Calculated properties

We ran GGA-PBE on orthorhombic K₅RbS₆ (Amm2) ((100)-plane biaxial strain: -4.5%) and found that its cell volume per atom is 30.7 Å3/atom.

When tetragonal Ga₂Al₃As₅ (I4̄m2) ((001)-plane biaxial strain: +0.8%) is calculated with r²SCAN+D3(BJ), the cell volume per atom is 22.7 Å3/atom.

We ran PBE+D3(BJ) on tetragonal WSe₃ (P4/ncc) ((001)-plane biaxial strain: -3%) and found that its cell volume per atom is 27.4 Å3/atom.

When YGaN2 (P-4m2) (+1.5% uniaxial strain along [001]) is calculated with GGA-PBE, the cell volume per atom is 15.0 Å3/atom.